Computed values

Ta2Mn(001) surface [I4/mmm, No. 139], spin-paired calculation | r2SCAN | γ_surf 3.4 J/m^2
ZrTi3Ge2 [I4mm], (112) surface | r2SCAN | γ_surf 1.7 J/m^2
La32GeN31 [Pm-3m], (100) surface | r2SCAN | γ_surf 0.6 J/m^2
Ba8Ca8Mo7SeF56(001) surface [P1, No. 1] | r2SCAN+U | γ_surf 0.5 J/m^2
MgHgSi2P4(102) surface [I-4, No. 82] | r2SCAN+rVV10 | γ_surf 1.0 J/m^2
BaMg2S3(001) surface [Immm, No. 71] | r2SCAN+rVV10 | γ_surf 0.7 J/m^2
Zr2Cu2Si3(041) surface [Cmcm, No. 63] | r2SCAN | γ_surf 1.6 J/m^2
KNa3Ga4Te6 [C2/m], (10-1) surface | r2SCAN+rVV10 | γ_surf 0.4 J/m^2
Ca2Eu2In2N(105) surface [I4_1/amd, No. 141] | r2SCAN | γ_surf 0.8 J/m^2
ErBiTe3(01-18) surface [R3m, No. 160] | r2SCAN+rVV10 | γ_surf 0.5 J/m^2
ZrPdSi(210) surface [Pnma, No. 62] | r2SCAN | γ_surf 1.8 J/m^2
La6SbI8(0001) surface [R-3, No. 148] | r2SCAN+rVV10 | γ_surf 0.1 J/m^2
KPbVO4(111) surface [Pnma, No. 62] | PBEsol | γ_surf 0.3 J/m^2
NbPd2Pt(001) surface [Pmmn, No. 59] | r2SCAN | γ_surf 1.8 J/m^2
MnIrO4(100) surface [Cmmm, No. 65] | r2SCAN | γ_surf 1.1 J/m^2
B2 HfRu(100) surface | r2SCAN+rVV10 | γ_surf 3.1 J/m^2